Calculated properties

Within HISS, Rb₃Mn₂Br₇ (I4/mmm, tetragonal) (remark: not the ground state) is found to have a net moment of 0.83 μB per atom.

a (010)-oriented MoCr surface (Cmmm, orthorhombic) (10.7 Å film) was studied in TASK, where its work function equals 4.23 eV.

Within PBEsol, Mg₆Y₆PdPtAg₂Al₂ (P-6, hexagonal) is found to have a density of states within about 0.4 eV of the Fermi level of 0.714 states/eV per atom and an energy of mixing from Mg3Y3PtAgAl and Mg3Y3PdAgAl in the P-6 structure of -0.511 meV/atom.

RhPt₃Cu₁₂ (P4/mmm, tetragonal) was studied in rMGGAC, where its density of states within about 0.4 eV of the Fermi level equals 0.549 states/eV per atom.

Sn₄Ge₅Si₇ (Cm, monoclinic) was studied in HSE06, where its density of states within about 0.4 eV of the Fermi level equals 0.023 states/eV per atom.

Within PBEsol, a vanadium substitutional on Zr in C15 ZrMo₂ (1 in 8) is found to have a substitution energy of 1.64 eV.

a (110)-oriented Ti₂MoMn₃ surface (P4/mmm, tetragonal) (6.2 Å film) was studied in PBEsol, where its mean distance to the nearest neighbour equals 2.494 Å, its distance between the film's outermost nuclei equals 4.316 Å and its shortest distance between two atoms equals 2.421 Å.

Neutral Hᵢ in Ti₅In₂ (C2/m, monoclinic) (28-atom cell, Ti-rich) was studied in MACE-MPA-0 (machine-learned potential), where its defect formation energy equals -0.74 eV.

Within HISS, neutral Cu_Pt in Pt₂CuGa (I4/mmm, tetragonal) (32-atom cell) is found to have a density of states within about 0.4 eV of the Fermi level of 0.189 states/eV per atom.

AuCu₂Sn (Amm2, orthorhombic) was studied in PBEsol, where its energy of formation equals -0.02 eV per atom.

Within r²SCAN, a (100)-oriented SrRu₂Ge₂ surface (I4/mmm, tetragonal) (8.6 Å film) is found to have a mean distance to the nearest neighbour of 2.586 Å, a distance between the film's outermost nuclei of 6.601 Å and a shortest distance between two atoms of 2.389 Å.

Within HSE12, a (101)-oriented Ag₉Cu surface (P4/m, tetragonal) (10.1 Å film) (remark: doubtful: it includes the strain energy of another functional's geometry) is found to have a surface energy of 0.97 J/m².

a (11-20)-oriented Ni₃Ag₃Sn₂ surface (R-3m, rhombohedral) (8.7 Å film) was studied in PBEsol, where its surface energy equals 1.11 J/m².

Neutral V_Zn in SrZn₂InGa (I4mm, tetragonal) (25-atom cell, from the pure elements) was studied in HSE06 (remark: doubtful: it includes the strain energy of another functional's geometry), where its defect formation energy equals 0.95 eV.

Within HSEsol+SOC, a (101)-oriented PdTl₂ surface (I4/mcm, tetragonal) (10.9 Å film) is found to have a work function of 4.07 eV.

CrPt5As (P4/mmm) was studied in SOGGA, where its density of states within about 0.4 eV of the Fermi level equals 0.767 states/eV per atom, its spin polarisation near the Fermi level equals 68.13 % and its largest spin moment on one atom equals 2.879 μB.

Within HSE06, Mg₅Pd₄Sn (P4/mmm, tetragonal) is found to have a calculated band gap of 0.00 eV.

Within vdW-DF-C09, a (001)-oriented Pt₂Ni surface (I4₁/amd, tetragonal) (5.7 Å film) is found to have a density of states within about 0.2 eV of the Fermi level of 1.631 states/eV per atom, a spin polarisation near the Fermi level of -38.53 % and a largest spin moment on one atom of 0.897 μB.

a (10-10)-oriented hexagonal CdTe surface (7.9 Å film) was studied in r²SCAN, where its ionization potential equals 5.56 eV. In the lab, CdTe (F-43m) shows an ionisation energy of 5.78 eV.

Within r²SCAN, Al₂InAs₃ (Cmc2₁, orthorhombic) is found to have a longitudinal speed of sound in a polycrystal of 5.211 km/s, a transverse speed of sound in a polycrystal of 2.933 km/s and an elastic Debye temperature of 334.3 K.

Within r2SCAN-L, Ca substituting for In in delafossite CuInO2 (R-3m) (1 in 7) is found to have a calculated widest gap near the Fermi level of 0.921 eV and a calculated gap between filled and empty levels of 0.000 eV.

TiHf₃Se₈ (P2/m, monoclinic) was studied in r2SCAN+D3(BJ), where its mean distance from Hf to its 6 nearest neighbours equals 2.653 Å.

Within vdW-DF2, Hg₂InSe (C2/m, monoclinic) is found to have a calculated band gap of 0.00 eV.

Within PBEsol, the (001) surface of UTcC2 (Pnma) (11.0 Å film) is found to have a work function of 4.69 eV.

a (100)-oriented CaMg₂Zn₉ surface (C2/m, monoclinic) (4.2 Å film) was studied in r2SCAN+D4, where its work function equals 4.06 eV.

BaCaZnNSb (P21/m) was studied in HSE06, where its mean distance from Ca to its nearest neighbour equals 2.306 Å and its mean distance from Ba to its nearest neighbour equals 2.804 Å.

Within HISS, LiLa₂NbO₆ (P2₁/c, monoclinic) is found to have a calculated band gap of 5.91 eV.

a (10-10)-oriented Zr₆PdTe₂ surface (P-62m, hexagonal) (20.0 Å film) was studied in r2SCAN+SOC, where its density of states within about 0.2 eV of the Fermi level equals 0.853 states/eV per atom.

The (010) surface of SrBiO2Br (P21/m) (10.6 Å film) was studied in HSE06, where its calculated smallest direct gap equals 4.202 eV.

Pt_Rh in NbRh₃ (Pm-3m, cubic) (16.7% Pt) was studied in rSCAN (remark: doubtful: the average over energy may be far from the value at the Fermi level itself, and can even change the other way), where its density of states within about 0.4 eV of the Fermi level equals 0.591 states/eV per atom.

Within HSE12s, InGa₂BAs₄ (R3m, rhombohedral) is found to have a density of states within about 0.4 eV of the Fermi level of 0.026 states/eV per atom.

a (110)-oriented MgNbRuAl surface (F-43m, cubic) (8.8 Å film) was studied in r2SCAN+rVV10, where its work function equals 4.27 eV.